First-principles data

HISS predicts that Hf-site Co (Co_Hf) in monoclinic HfO2 (total magnetic moment 4 μB for q = +1 and 5 μB for q = 0, metastable configuration at q = +1) (remark: the same atoms are lower as another defect; may be a broken-symmetry spin state; such values missed their lab check) has an effective mode energy in charge state +1, one-dimensional +1/0 configuration coordinate of 27 meV, a structural relaxation energy of the q = 0 state from the atomic positions of the q = +1 state of 1.44 eV, a Huang–Rhys factor for lattice relaxation after the charge-state change +1 → 0, evaluated in charge state 0 of 44, an effective mode energy in charge state 0, one-dimensional +1/0 configuration coordinate of 29 meV and a PL band width W(0 K) for electron capture by the +1 state of 0.55 eV.